Computed values

hydroxylated bixbyite Y2O3(111), with 3.1 bridging OH per nm², surface Y atom (bonded to 6 O, and to O of the adsorbate; 1.5 Å below the adsorbate-free surface's top heavy atom; one of 2 alike) beside reacted HCOOH (split into CHO2 (on Y) and H (on O)), coverage 0.52 per nm²; PBEsol ΔSCF on r²SCAN+rVV10 geometries (remark: its lab check passed, but had no case like this; its calibration, in a metal, may not carry over; other products may be lower; less sure for a transition metal in a compound); BE(Y 3d5/2) relative to E_vac of the surface prior to adsorption (single-line experimental calibration) 160.35 eV